At the HSE level, V_O–F complex near the a-Al2O3/a-InGaZnO4 interface (2.5 Å into the a-InGaZnO4 from interface 2) (remark: one site in one model; a nearby site is lower; a lower state of another sort isn't counted; a lower structure may be missing; not checked against measurements) shows a reaction energy for defect passivation using F2 molecules as source or sink of atoms, Fermi level at the middle of the amorphous InGaZnO4 band gap (exothermic negative) of -3.18 eV and a reaction energy of passivation by HF with release of 1/2 H2, Fermi level at midgap of amorphous InGaZnO4 (negative = exothermic) of -0.28 eV.